Simulation summary

harmonic transition-state theory on RPBE//rev-vdW-DF2 predicts that the reaction Ru(C6H6)(chd)* → Ru(cyclo[CH2CHCHCHCHCH])(C6H6)* + H* on Ru(0001) precovered with 7.5 NH per nm² (1.59 nm² cell, chd: 1,3-cyclohexadiene) (remark: any barrier to entering the layer is left out; may be too fast, as any rise to the separated fragments isn't counted) has a log10 of the reactive sticking probability at 300 °C, assuming no blocking by the layer of -19.9.